Calculated properties

With optPBE-vdW, we obtain for hexagonal Y₂C [P6₃/mmc, no. 194] a density of states within about 0.2 eV of the Fermi energy of 0.961 states/eV per atom and a relative total energy (R-3m phase taken as zero) of 40.21 meV atom⁻¹.